When C₁₃H₁₄O₅ (P2₁, monoclinic) is calculated with r2SCAN+rVV10, the mean Bader charge on carbon atoms is 0.38 e, the mean Bader charge on hydrogen atoms is 0.06 e and the mean Bader charge on oxygen atoms is -1.16 e.